Formula  System  Theory  Remark  Result
otherwise clean Si(001)-2×1  band of the Ge-H stretch of GeH bonded to Ge and two Si (2 modes per cell) at the reacting site before the step H* + H* → H2(g) (at the two atoms of one dimer (Ge-H and Ge-H)), 2.4 nm² cell  r²SCAN+rVV10  -  harmonic wavenumber (intensity-weighted mean) 2079 cm-1; anharmonic wavenumber (Morse estimate) 1998 cm-1; harmonic wavenumber with D in place of H 1480 cm-1
alpha-quartz SiO2  defect pair of C incorporated on the Si sublattice and F incorporated on the O sublattice, charge -1, C1 symmetry, local vibrational mode: the highest of 3, in a phonon gap  PBEsol at r²SCAN's lattice  its lab check passed, but had no case like this  harmonic wavenumber 993 cm-1
hydroxylated monoclinic HfO2(-111), with 2.3 terminal OH and 2.3 bridging OH per nm²  band of the bend of CH bonded to two C (mixed with the C-C stretch of CH bonded to two C; skeletal bend at C bonded to two C and N; the 2nd highest in wavenumber of 9 such; one mode per cell) at the reacting site after the step OH* + aniline → NHPh* + H2O, 1.3 nm² cell  rev-vdW-DF2  such values missed their lab check in r2SCAN+rVV10; the product may have lower forms  harmonic wavenumber 1435 cm-1
gaseous Zn(NCO)⁻  singlet, anion of: (isocyanato)zinc  ωB97X-D3(BJ)  -  harmonic wavenumber (mode 1 of 6 in ascending order) 42 cm-1; harmonic wavenumber (mode 2 of 6 in ascending order) 234 cm-1; harmonic wavenumber (mode 3 of 6 in ascending order) 663 cm-1; harmonic wavenumber (mode 4 of 6 in ascending order) 672 cm-1; harmonic wavenumber (mode 5 of 6 in ascending order) 1336 cm-1; harmonic wavenumber (mode 6 of 6 in ascending order) 2251 cm-1
β-Si3N4(0001) with 6.0 NH2/nm² and 6.0 NH/nm²  band of the Mo-N stretch of N bonded to Mo and Si (mixed with the Si-N stretch of N bonded to Mo and Si; one mode per cell) at the reacting site after the step N-MoCl4* + NH3 → N-MoCl3(NH2)* + HCl (earlier: MoCl5 binds at N-H and loses Cl as HCl; one surface proton had also moved), 1.5 nm² per periodic cell  rev-vdW-DF2  such values missed their lab check in r2SCAN+rVV10; the product may have lower forms  harmonic wavenumber 1043 cm-1
α-Al2O3(0001) (hydroxylated, bridging OH: 15.3 nm⁻²)  band of the bend of OH bonded to two Al (the lower in wavenumber of 2 such; 2 modes per cell) at the reacting site before the step O-H* + Hf(OMe)4 → O-Hf(OMe)3* + MeOH, 1.4 nm² per periodic cell  rev-vdW-DF2  such values missed their lab check in r2SCAN+rVV10; less sure, as it couples to atoms that were held  harmonic wavenumber (intensity-weighted mean) 772 cm-1